First-principles data

When a neutral Al-on-Cu antisite (next to 6 Al, 4 Cu and 2 Ni) in NiCu5Al4 in Cm (30-atom cell) is calculated with AM05, the density of states N(E) averaged over approximately E<sub>F</sub> ± 0.4 eV is 0.290 states/eV per atom.